Calculations on a complex of Si-site Mg and N-site O (Mg_Si–O_N) in beta-trisilicon tetranitride in P63/m, hexagonal (charge 0, spin 1/2, on the N site with 3 Si at a mean 1.74 Å, about C1 symmetry, nucleus: N with 3 Si at 1.74 to 1.77 Å, 2.85 Å from the atom with the most spin) with PBEsol on HSE06 geometries yield an isotropic ¹⁴N hyperfine coupling a of 4.47 MHz, an axial ¹⁴N hyperfine coupling b (A∥ = a + 2b) of 5.64 MHz, a quadrupole coupling eQVzz/h of ¹⁴N of -1.22 MHz and a net spin on the atom (in its Voronoi cell) of 0.107 electrons.